DFT results

Q: What does r²SCAN+rVV10 give for the etch step (*Ge)2(*GeH)Ge(SH) + HF(g) + HF(g) → (*Ge)2GeF(SH) + *GeH2 + HF(g) (HF breaking the Ge-Ge dimer bond, with a second HF as the proton's relay) on one-SH-one-H-per-dimer Ge(100)-(2×1) with all SH on the same side of the row (site Ge coordinated initially by S (2.26 Å) plus Ge (2.45, 2.46, 2.50 Å), 1.28 nm² surface cell)?
A: The length of the Ge–F bond formed in the reaction, in the product geometry is 1.78 Å and the length of the Ge–H bond formed in the reaction, in the product geometry is 1.52 Å.